Calculated properties

α-quartz SiO2(10-10) with a vicinal silanol density of 7.6 nm⁻², etch step (*O)3SiF + HF(g) → (*O)2SiF2 + *OH (HF breaking the Si-O back bond), cell area 1.31 nm²; transition-state theory on rev-vdW-DF2//r2SCAN+rVV10 (remark: r2SCAN+rVV10 missed its lab check on barriers; a lower path may exist); log10 of the rate of crossing the barrier in s⁻¹ (from the gas at 1 Torr, per free site, 25 °C): -16.0; log10 of the rate of crossing the barrier in s⁻¹ (from the gas at 1 Torr, per free site, 250 °C): -8.3; log10 of the rate of crossing the barrier in s⁻¹ (from the gas at 1 Torr, per free site, 600 °C): -4.1; log10 of the rate constant of crossing the barrier in s⁻¹ (from the adsorbed state, 25 °C): -16.0; log10 of the rate constant of crossing the barrier in s⁻¹ (from the adsorbed state, 250 °C): -3.9; log10 of the rate constant of crossing the barrier in s⁻¹ (from the adsorbed state, 600 °C): 2.6
m-HfO2, H_{i}-Y_{Hf} associate, total magnetization (μB): 1 for q = +1, 0 for q = 0; HISS (remark: the host also self-traps holes; from an extrapolated curve; such barriers missed their lab check, and real ones can be far lower); classical capture barrier from the configuration-coordinate curves (hole capture at charge 0): 0.06 eV; Marcus capture barrier (hole capture at charge 0): 0.07 eV